Simulation summary

According to r²SCAN + spin-orbit coupling, GaPPd5 (space group No. 123) (remark: The undoped crystal's own electrons and holes change the coefficient by 10 μV/K or more up to 10²⁰ per cm³ at 300 K, up to 10²¹ at 600 K and up to 10²¹ at 900 K, and the second set's often at heavier doping and lower temperature too. Those values, of which some even have their sign reversed, hang on the overlap, and on giving electrons and holes the same relaxation time. r2SCAN can close a real gap) has a undoped Seebeck coefficient (a, 300 K) of -3 μV/K, a undoped Seebeck coefficient (a, 600 K) of -6 μV/K, a undoped Seebeck coefficient (a, 900 K) of -8 μV/K, a undoped Seebeck coefficient (c, 300 K) of -1 μV/K, a undoped Seebeck coefficient (c, 600 K) of -2 μV/K and a undoped Seebeck coefficient (c, 900 K) of -1 μV/K. At the DFT (r2SCAN) level, AlCdLa3S7 (space group No. 173) shows a rms displacement along one axis at 0 K (La) of 0.038 Å, a rms displacement along one axis at 0 K (Cd) of 0.042 Å, a rms displacement along one axis at 0 K (Al) of 0.051 Å and a rms displacement along one axis at 0 K (S) of 0.053 Å. At the r²SCAN + spin-orbit coupling level, As2Cu4Sr (space group No. 166) (remark: The undoped crystal's own electrons and holes change the coefficient by 10 μV/K or more up to 10²¹ per cm³ at 300 K, up to 10²¹ at 600 K and up to 10²¹ at 900 K, and the second set's often at heavier doping and lower temperature too. Those values, of which some even have their sign reversed, hang on the overlap, and on giving electrons and holes the same relaxation time. r2SCAN can close a real gap. HSE06 gives these bands no gap) shows a undoped conductivity over relaxation time (300 K) of 170 ×10¹⁸ per Ω m s, a undoped conductivity over relaxation time (600 K) of 170 ×10¹⁸ per Ω m s and a undoped conductivity over relaxation time (900 K) of 170 ×10¹⁸ per Ω m s. At the HSE06 + spin-orbit coupling level, AlBiPd2Zr2 (space group No. 122) shows a undoped Seebeck coefficient (a, 600 K) of -304 μV/K, a undoped Seebeck coefficient (a, 900 K) of -230 μV/K, a undoped Seebeck coefficient (c, 600 K) of -300 μV/K and a undoped Seebeck coefficient (c, 900 K) of -261 μV/K. At the DFT (r2SCAN) level, Na6P4W (space group No. 186) shows an elastic constant (C11) of 56.3 GPa, an elastic constant (C12) of 23.4 GPa, an elastic constant (C13) of 20.1 GPa, an elastic constant (C33) of 50.0 GPa and an elastic constant (C44) of 17.2 GPa. According to r²SCAN+U, Ag2F8Ni3 (space group No. 12) (for T = 300 K) has a frequency below which heat is carried (50%) of 40 cm-1 and a frequency below which heat is carried (90%) of 166 cm-1. According to HSE06 + spin-orbit coupling, holes in Ga3N5Sr3 (space group No. 2) has a Seebeck coefficient at 600 K (doping 1e+18 per cm³) of 685 μV/K, a Seebeck coefficient at 600 K (doping 1e+19 per cm³) of 487 μV/K, a Seebeck coefficient at 600 K (doping 1e+20 per cm³) of 292 μV/K and a Seebeck coefficient at 600 K (doping 1e+21 per cm³) of 118 μV/K. At the DFT (r2SCAN) level, PtBe5 (space group F-43m) (at 300 K) shows a cubic forces at classical thermal displacements percent of harmonic of 13, a four phonon percent of heat carrying phonons scattering of 6 and a tunnelling percent of conductivity of 2. At the HSE06 + spin-orbit coupling level, electrons in CsNb3O10Sr2 (space group No. 123) shows a highest power factor over relaxation time (300 K) of 3.8 ×10¹⁰ W/(m K² s), a highest power factor over relaxation time (600 K) of 7.5 ×10¹⁰ W/(m K² s) and a highest power factor over relaxation time (900 K) of 11 ×10¹⁰ W/(m K² s). According to HSE06 + spin-orbit coupling, Y2Ag2TeSe3 (space group Cm) has a undoped Seebeck coefficient (900 K) of -13 μV/K. According to r²SCAN+U, O6TaVZr (space group No. 102) (for T = 600 K) has a lattice thermal conductivity within one 100 nm grain (a) of 3.2 W/(m K), a lattice thermal conductivity within one 100 nm grain (b) of 3.2 W/(m K) and a lattice thermal conductivity within one 100 nm grain (c) of 2.8 W/(m K). At the hybrid DFT (HSE06) level, lonsdaleite germanium shows an electronic permittivity of 14.6, a refractive index of 3.82, a birefringence of 0.109, a reflectance below the gap of 0.342 and an electronic polarisability of 4.46 Å³ per formula unit. In experiments on Ge (Fd-3m), the electronic permittivity is 16 (square of refractive index). In experiments on Ge (diamond, Fd-3m), the refractive index is 4 (298 K).